{"compound": "δ-Lu6UO12", "method": "HSE06", "calculated band gap [eV]": 3.61}
{"compound": "SiBrCl", "space_group": "Cc, #9", "method": "HSE06", "calculated band gap [eV]": 2.71}
{"compound": "Cs2CdCl3F", "space_group": "Immm, #71", "method": "HSE06", "calculated band gap [eV]": 4.94}
{"compound": "Cs2KCu2F7", "space_group": "I4/mmm, #139", "method": "r²SCAN+U", "calculated band gap [eV]": 1.98}
{"compound": "Mg2PoS", "space_group": "I-42d, #122", "method": "HSE06", "calculated band gap [eV]": 2.40}
{"compound": "CsMn2Br6", "space_group": "C2/m, #12", "method": "HSE06", "calculated band gap [eV]": 0.55}
{"compound": "La3Au3Zn", "space_group": "C2/m, #12", "method": "r²SCAN", "calculated band gap [eV]": 0.00}
{"compound": "PtGeO4", "space_group": "Cmmm", "method": "HSE06", "calculated band gap [eV]": 1.25}
{"compound": "Y4S3", "space_group": "C2/m, #12", "method": "HSE06", "calculated band gap [eV]": 0.00}
{"compound": "La2SbAs", "space_group": "R-3m, #166", "method": "HSE06", "calculated band gap [eV]": 0.00}
{"compound": "rock-salt SnTe", "space_group": "Fm-3m", "method": "GW (G0W0@HSE06)", "calculated band gap [eV]": 0.22, "lab value": "band gap 0.18 eV (NaCl type, at L)"}
{"compound": "CsLiCdO2", "space_group": "C2/m, #12", "method": "r²SCAN", "calculated band gap [eV]": 2.03}
{"compound": "Pd3Sn2Ge", "space_group": "P21/m, #11", "method": "HSE06", "calculated band gap [eV]": 0.00}
{"compound": "Ta5Mo4Au", "space_group": "P4/mmm, #123", "method": "r²SCAN", "calculated band gap [eV]": 0.00}
{"compound": "Rb2NaLiS2", "space_group": "Ibam, #72", "method": "r²SCAN+rVV10", "calculated band gap [eV]": 3.18}
{"compound": "Y2NiGe6", "space_group": "Cmmm, #65", "method": "r²SCAN", "calculated band gap [eV]": 0.00}
{"compound": "KIn2UCl8", "space_group": "P2/m, #10", "method": "HSE06", "calculated band gap [eV]": 1.14}
{"compound": "Mg2CoCl6", "space_group": "P-31m, #162", "method": "HSE06", "calculated band gap [eV]": 4.54}
{"compound": "Mg5Ga2As6", "space_group": "Pbam, #55", "method": "HSE06", "calculated band gap [eV]": 0.10}
{"compound": "In2GaF5", "space_group": "C2/c", "method": "HSE06", "calculated band gap [eV]": 2.91}
{"compound": "Na3AgPu2S6", "space_group": "C2/m, #12", "method": "r²SCAN", "calculated band gap [eV]": 0.36}
{"compound": "C12H14CaN2O8", "space_group": "C2/m, #12", "method": "HSE06", "calculated band gap [eV]": 3.98}
{"compound": "NaMnAlF6", "space_group": "P-31c", "method": "HSE06", "calculated band gap [eV]": 6.47}
{"compound": "AuSc6S4", "space_group": "Cmcm, #63", "method": "HSE06", "calculated band gap [eV]": 0.00}